Simulation summary

## Sc2ZrNiCu2AlGa2 in Amm2
HSE06 hybrid DFT results
remark: doubtful: the cell and its end members may not have kept one structure
mixing energy relative to Sc2ZrNiCu2Al3 and Sc2ZrNiCu2Ga3 in the Amm2 structure: 3.314 meV/atom